Computed values

Ca2MgRh5B2 (#127) by r2SCAN → unscreened free-carrier plasma energy ħω_p 4.38 eV, minimum principal-axis bare plasma energy ħω_p,min 3.29 eV, energy of the lowest plasmon mode 12.65 eV, negative of the ratio of the real to the imaginary part of the permittivity at 633 nm 0.11, solar energy absorption of an opaque layer 41 %, T_vis of a 10 nm film 32 %
Ag3VCl2F6 (C2/m) by r2SCAN with spin–orbit coupling → valence-band spin splitting 0.00 meV, α (VB spin splitting) 0.00 eV Å, magnitude of the conduction-band spin splitting 0.00 meV, k-linear conduction-band spin-splitting coefficient 0.00 eV Å